| compound | case | functional | remark | ΔG° at 25 °C [kJ/mol] |
|---|---|---|---|---|
| the aqueous conversion of [WO2(C3H3O4)2(OH)]⁻ (distorted octahedral, singlet, ligand bound by 3 carboxyl O, protonated at carboxyl O ×2) to [WO(C3H2O4)(C3H3O4)(OH)2]⁻ (octahedral, singlet, ligand bound by 3 carboxyl O, protonated at carboxyl O) | balanced by liquid water; ligand, in any protonation state: malonate | PBE0-D3(BJ)/SMD//B3LYP-D4 with no outer waters | not checked against measurements | -6.6 |